Compound, System, Functional, Remark, Harmonic frequency [cm^-1]
alpha-cristobalite SiO2 (101) surface carrying 4.9 × 10¹⁴ single silanols/cm², "band of the antisymmetric Hf-Cl stretch of Cl bonded to Hf (one mode per cell) at the reacting site before the step O-HfCl3* + H2Se → O-HfCl2(SeH)* + HCl (earlier: HfCl4 binds at O-H and loses Cl as HCl), 1.6 nm² cell", HSE06-D3(BJ), "such values missed their lab check in r2SCAN+rVV10; less sure, as it couples to atoms that were held", 355